DFT results

Formula; System; Theory; Remark; Result
w-AlN with 6.25% Zr and 2.08% compensating vacancies on the cation sublattice; (0001) film at +3% biaxial strain, one quasi-random Al44Zr3N48 cell, single domain; DFT-LDA; the same calculation in r2SCAN+rVV10 missed its lab check; effective thin-film piezoelectric coefficient d33,f (substrate-clamped, along the surface normal) 14.27 pm/V
wurtzite AlN with In on 8.33% of the cation sites; (0001) film at +1% biaxial strain, one quasi-random Al44In4N48 cell, single domain; DFT (PBEsol); the same calculation in r2SCAN+rVV10 missed its lab check; effective thin-film piezoelectric coefficient d33,f (substrate-clamped, along the surface normal) 5.29 pm/V
polar o-Hf0.5Zr0.5O2 with 6.25% of the cations replaced by Y and 1.56% of the O sites left vacant as compensation; (001) film at +2% biaxial strain, one quasi-random Hf15Zr15Y2O63 cell, single domain, axis 1 the long one and 3 along the polarization as counted from fluorite; r2SCAN+rVV10; not checked against measurements; effective thin-film piezoelectric coefficient d33,f (substrate-clamped, along the surface normal) -5.80 pm/V
polar o-ZrO2 with 6.25% of the cations replaced by In and 1.56% of the O sites left vacant as compensation; (001) film at +2% biaxial strain, one quasi-random Zr30In2O63 cell, single domain, axis 1 the long one and 3 along the polarization as counted from fluorite; DFT (PBEsol); not checked against measurements; effective thin-film piezoelectric coefficient d33,f (substrate-clamped, along the surface normal) -5.71 pm/V
polar o-HfO2 with 3.12% of the cations replaced by Sr and 1.56% of the O sites left vacant as compensation; (001) film at 0% biaxial strain, one quasi-random Hf31SrO63 cell, single domain, axis 1 the long one and 3 along the polarization as counted from fluorite; DFT (PBEsol); not checked against measurements; effective thin-film piezoelectric coefficient d33,f (substrate-clamped, along the surface normal) -3.55 pm/V
wurtzite Al0.75Sc0.25N with Zr on 6.25% of the cation sites and compensating vacancies on 2.08% of the cation sites; (0001) film at 0% biaxial strain, one quasi-random Al32Sc12Zr3N48 cell, single domain; DFT-LDA; the same calculation in r2SCAN+rVV10 missed its lab check; effective thin-film piezoelectric coefficient d33,f (substrate-clamped, along the surface normal) 14.99 pm/V
wurtzite ZnO alloyed with Be at 8.33% of the cation sites; (0001) film at -3% biaxial strain, one quasi-random Zn44Be4O48 cell, single domain; r2SCAN meta-GGA; the same calculation in r2SCAN+rVV10 missed its lab check; effective thin-film piezoelectric coefficient d33,f (substrate-clamped, along the surface normal) 2.99 pm/V
V- and N-doped o-Hf0.5Zr0.5O2 (Pca2₁), V on 12.5% of cation sites and N on 6.25% of anion sites; stress-free, one quasi-random Hf14Zr14V4O60N4 cell, single domain, axis 1 the long one and 3 along the polarization as counted from fluorite; r2SCAN meta-GGA; "not checked against measurements; the polar phase is strongly distorted"; d33,f (clamped film, along c) -5.85 pm/V
polar orthorhombic (Pca21) HfO2 with La on 12.5% of the cation sites and compensating vacancies on 3.12% of the O sites; (001) film at -2% biaxial strain, one quasi-random Hf28La4O62 cell, single domain, axis 1 the long one and 3 along the polarization as counted from fluorite; r2SCAN meta-GGA; "not checked against measurements; the polar phase is strongly distorted"; effective thin-film piezoelectric coefficient d33,f (substrate-clamped, along the surface normal) 0.34 pm/V
wurtzite AlN with Ca on 16.7% of the cation sites and Ti on 16.7% of the cation sites; (0001) film at +2% biaxial strain, one quasi-random Al32Ca8Ti8N48 cell, single domain; r2SCAN meta-GGA; the same calculation in r2SCAN+rVV10 missed its lab check; effective thin-film piezoelectric coefficient d33,f (substrate-clamped, along the surface normal) 8.88 pm/V
Zn-Si co-doped wurtzite AlN with 8.33% Zn and 8.33% Si on the cation sites; (0001) film at -2% biaxial strain, one quasi-random Al40Zn4Si4N48 cell, single domain; r2SCAN meta-GGA; the same calculation in r2SCAN+rVV10 missed its lab check; effective thin-film piezoelectric coefficient d33,f (substrate-clamped, along the surface normal) 2.34 pm/V
polar o-HfO2 with 3.12% of the cations replaced by Mg and 1.56% of the O sites left vacant as compensation; (001) film at +1% biaxial strain, one quasi-random Hf31MgO63 cell, single domain, axis 1 the long one and 3 along the polarization as counted from fluorite; r2SCAN meta-GGA; not checked against measurements; effective thin-film piezoelectric coefficient d33,f (substrate-clamped, along the surface normal) -3.97 pm/V